When the point defect S_{P} in a sheet of boron phosphide (1 in 16) is calculated with LDA, the electron work function is 4.39 eV.
We ran SCAN on Nb3B2 in P4/mbm and found that its near-Fermi-level density of states (DOS, window half-width ≈ 0.4 eV) is 0.288 states/eV per atom.
When InBP₂(112̄0) in R3m, No. 160 (3.7 Å film) is calculated with PBE, the ionization potential (IP) is 5.36 eV.
We ran r2SCAN+D3(BJ) on LiBi₄Sb₄InTe₁₄ in P2/m, No. 10 (remark: doubtful: it includes the strain energy of another functional's geometry) and found that its formation enthalpy is -0.26 eV per atom.